DFT results

formula, space group, case, functional, remark, result
triclinic Hf2ZrSnS8, P1, external pressure of 1 GPa, r2SCAN+D3(BJ), doubtful, electron band mass 0.53 m_e
tetragonal In2GaTe2S, P4mm, -, rev-vdW-DF2, -, average volume per atom 29 Å³ per atom